* Be2Br6Mn (Ibam): r2SCAN+U+rVV10 shifted to the HSE06 gap absorption threshold for vertical transitions at α = 1 μm⁻¹ 5.43 eV, computed optical absorption onset relative to E_g 0.28 eV, absorption threshold for vertical transitions at α = 10 μm⁻¹ 5.68 eV, direct absorption coefficient at 589 nm 0.00 per μm, ideal PCE at 0.5 μm absorber thickness (direct transitions only) 0.0 %